{"compound": "half-Heusler ScPdSb", "method": "r2SCAN", "formation energy of the most stable exchange antisite pair [eV]": 5.82}
{"compound": "orthorhombic Cu12Sb3AsS16", "space_group": "Amm2, #38", "method": "HSE06", "formation energy of the most stable exchange antisite pair [eV]": -0.04}
{"compound": "orthorhombic BaLaCuS3", "space_group": "Pnma, #62", "method": "r2SCAN", "formation energy of the most stable exchange antisite pair [eV]": 0.60}
{"compound": "Mg2InN", "space_group": "P63/mmc", "method": "r2SCAN", "formation energy of the most stable exchange antisite pair [eV]": 1.30}
{"compound": "tetragonal AgCd2AlTe4", "space_group": "I-42m, #121", "method": "r2SCAN+rVV10", "formation energy of the most stable exchange antisite pair [eV]": 0.24}
{"compound": "orthorhombic KNaAg2GeS4", "space_group": "F222, #22", "system": "elements: metals", "method": "r2SCAN+rVV10", "formation energy of the most stable exchange antisite pair [eV]": 0.01}
{"compound": "Fe3Co4Al", "space_group": "P4/mmm", "method": "r2SCAN", "formation energy of the most stable exchange antisite pair [eV]": -0.06}
{"compound": "orthorhombic Ca5Ni17Ge8", "space_group": "Amm2, #38", "method": "r2SCAN", "formation energy of the most stable exchange antisite pair [eV]": 1.22}
{"compound": "tetragonal ordered CdTe0.8S0.2", "space_group": "I-4, #82", "system": "elements: metals", "method": "r2SCAN+rVV10", "formation energy of the most stable exchange antisite pair [eV]": 3.66}
{"compound": "tetragonal Ag2MgSnTe4", "space_group": "I-4, #82", "system": "elements: metals", "method": "r2SCAN", "formation energy of the most stable exchange antisite pair [eV]": 0.19}
{"compound": "monoclinic Sn5Te6", "space_group": "C2/m, #12", "system": "elements: metals", "method": "r2SCAN+rVV10", "formation energy of the most stable exchange antisite pair [eV]": 1.35}
{"compound": "rhombohedral LiBiS2", "space_group": "R-3m, #166", "method": "r2SCAN+rVV10", "formation energy of the most stable exchange antisite pair [eV]": 0.52}
{"compound": "rhombohedral Sb2Te3", "method": "r2SCAN+rVV10", "formation energy of the most stable exchange antisite pair [eV]": 0.99}
{"compound": "monoclinic PaMnGe", "space_group": "C2/m, #12", "method": "r2SCAN", "formation energy of the most stable exchange antisite pair [eV]": 2.13}
{"compound": "B3 AlAs", "method": "r2SCAN", "formation energy of the most stable exchange antisite pair [eV]": 4.67}
{"compound": "cubic MnNi4Al3", "space_group": "Im-3m, #229", "system": "elements: metals", "method": "r2SCAN", "formation energy of the most stable exchange antisite pair [eV]": 0.02}